Simulation summary

compound, symmetry, case, method, remark, result, experiment
tetragonal ordered Ca₄As₂.₅P₀.₅, I4̄, "V_{Ca}⁰ defect (site 2 of 2), 28 atoms per supercell, pure elements as reference", MS-PBEl, doubtful: it includes the strain energy of another functional's geometry, defect formation energy 2.20 eV, -
tetragonal MgSc₃Ni₂ (1 1 0), P4/mmm, thickness t = 6.7 Å, r2SCAN+rVV10, -, surface energy 1.41 J/m², -
monoclinic K₂YSbTe₄, P2/m, "Bi_{Te} defect (next to 2 Sb and 1 Y), 1 of 16 replaced", LDA, -, net spin moment of the cell 0.986 μB; largest spin moment on one atom 0.252 μB, -
hexagonal La₃IrNi₂Sn₃ (101̄0), P6̄2m, thickness t = 19.2 Å, HSE06, doubtful: it includes the strain energy of another functional's geometry, surface energy 1.10 J/m², -
trigonal MgZn₂F₆ (101̄0), P3̄1m, thickness t = 4.4 Å, HSE06, -, theoretical smallest direct gap 6.838 eV, -
cubic BaFeO₃, Pm3̄m, "Ta_{Ba} defect, 1 of 8 replaced", HSE06, doubtful: it includes the strain energy of another functional's geometry, substitution energy -2.05 eV, -
hexagonal lanthanum oxide (101̄1), P3̄m1, thickness t = 11.8 Å, r2SCAN, -, electron affinity 0.82 eV, La2O3 (P-3m1): electron affinity = 1.9 eV
trigonal TaWSSe₃, P3m1, -, r2SCAN+D3(BJ), -, density of states within about 0.4 eV of the Fermi level 0.339 states/eV per atom, -
Li2MgSnSe4, Pc, -, PBEsol, -, volume 25.6 Å³ per atom, -
rhombohedral AgCo₄MnTe₇Se, R3m, -, PBEsol, -, density of states within about 0.4 eV of the Fermi level 0.436 states/eV per atom; spin polarisation near the Fermi level -4.45 %; largest spin moment on one atom 3.421 μB; energy of mixing from AgCo4MnSe8 and AgCo4MnTe8 in the F-43m structure 9.035 meV/atom, -
hexagonal FeCoSi, P6̄2m, -, PBEsol, -, bulk modulus 211 GPa, -
Y6ZnGeN8, P-42m, "neutral N vacancy (next to 3 Y and 1 Zn), 32-atom cell", r2SCAN, "doubtful: the moment doesn't fit the electron count, so bands are partly filled on this k-mesh", net spin moment of the cell 0.708 μB; largest spin moment on one atom 0.037 μB, -
MnSn2O2Cl2, -, "S substituting for Cl in a sheet, 1 in 10", PBEsol, not the ground state, net spin moment of the cell 24 μB; largest spin moment on one atom 4.107 μB, -
orthorhombic ordered ZnS₀.₂₅Se₀.₅Te₀.₂₅, Amm2, -, vdW-DF3-opt1, -, theoretical band gap 0.41 eV, -
tetragonal ThRuSi₃ (1 0 0), I4mm, thickness t = 8.4 Å, PBEsol, -, density of states within about 0.2 eV of the Fermi level 0.537 states/eV per atom, -
tetragonal Ti₂PdAl₈, P4/mmm, -, HISS, -, density of states within about 0.4 eV of the Fermi level 0.346 states/eV per atom, -
monoclinic YScAlInN₄, P2/m, "Y_{Sc}⁰ defect, 32 atoms per supercell, pure elements as reference", r2SCAN, -, defect formation energy 0.86 eV, -
triclinic Mo₂NiAl₉, P1, -, HSE06, -, density of states within about 0.4 eV of the Fermi level 0.364 states/eV per atom, -
TaMo3Se8, Pm, "As substituting for Se (site 7 of 8), 6.25% As", GFN1-xTB (tight binding), "doubtful: the average over energy may be far from the value at the Fermi level itself, and can even change the other way", density of states within about 0.4 eV of the Fermi level 0.517 states/eV per atom, -
cubic Rb₂RuI₆ (1 1 1), Fm3̄m, thickness t = 6.4 Å, PBEsol, -, surface energy 0.07 J/m², -
hexagonal Hf₂Ni₁₂P₇, P6̄, "Zr_{Hf} defect (18-fold site), 1 of 4 replaced", r2SCAN, -, lattice constant a 8.930 Å; lattice constant c 3.556 Å; mean distance from the doped site to its 18 nearest neighbours 2.940 Å; change in volume per atom 0.199 %, -
zinc-blende indium arsenide, -, -, r2SCAN+rVV10, -, theoretical gap between filled and empty levels 0.119 eV, -
orthorhombic ordered GaP₀.₃₇₅As₀.₃₇₅Sb₀.₂₅, Amm2, "Si_{Ga} defect (next to 4 P), 1 of 16 replaced", PBEsol, -, lattice constant a 4.046 Å; lattice constant b 8.112 Å; lattice constant c 22.30 Å; mean distance from the doped site to its 4 nearest neighbours 2.310 Å; change in volume per atom -0.463 %, -
MnP-type palladium monogermanide (1 1 0), -, thickness t = 7.6 Å, HSE06, -, work function 4.49 eV, -